First-principles data

Compound, Space group, Functional, Result
C₂₄H₃₀Cd₂N₂O₁₀, "P1̄, no. 2", r2SCAN+rVV10, bulk/shear modulus ratio 2.44; P-wave velocity VP 3.87 km/s; transverse acoustic velocity 1.99 km/s; mean acoustic wave velocity 2.23 km/s; ΘD 322 K; amorphous limit of the lattice thermal conductivity 1.0 W/(m K)
Co₆MgLa₁₂, "Im3̄, no. 204", r2SCAN, saturation magnetic polarisation Js 0.016 T; electron spin polarisation at εF -1 %
Sr5PdAu2, I4/mcm, r2SCAN, Fermi-level DOS projected onto Sr 4d orbitals (per eV per Sr atom) 0.62; Fermi-level DOS projected onto Pd 4d orbitals (per eV per Pd atom) 0.12; Fermi-level DOS projected onto Au 5d orbitals (per eV per Au atom) 0.043
TbVO₈Se₂, "P2₁/m, no. 11", r2SCAN, dNN(V–O) 1.62 Å; dNN(Se–O) 1.67 Å; dNN(Tb–O) 2.26 Å